Computed values

We ran r2SCAN+rVV10 on the reaction O-La(C5H5)2* + H2O → O-La(C5H5)(OH)* + CpH (co-reactant's ligand exchange; following O-H* + LaCp3 → O-La(C5H5)2* + CpH; the grafted La is bonded to two O and two OH of the surface) on OH-terminated α-cristobalite SiO$_{2}$(101) with 4.9 OH nm⁻² as single silanols (1.63 nm² cell) and found that its ΔZPE (adsorbed reactants → transition state) is -0.19 eV, its vibrational zero-point contribution to the saddle-point energy relative to the reactants at infinite separation is -0.07 eV, its zero-point vibrational energy (ZPVE) correction to the adsorption energy prior to reaction is 0.12 eV and its change in zero-point energy from isolated reactants to isolated products is 0.02 eV.
When the etch step PF3(g) → F (on 2 Zr) + PF2 (on 1 O and 1 Zr), with the surface's Zr-O parted (PF3 breaking its P-F bond) on clean (001) facet of m-ZrO$_{2}$ (1.07 nm² cell) is calculated with r2SCAN+rVV10 (remark: the surface is metastable, as it has a lower form), the ΔZPE of activation from the adsorbed state is -0.01 eV, the difference in zero-point vibrational energy between the transition state and the separated reactants is 0.01 eV, the zero-point energy contribution to the adsorption energy prior to reaction is 0.02 eV and the ZPE correction to the reaction energy (separated reactants → product) is 0.04 eV.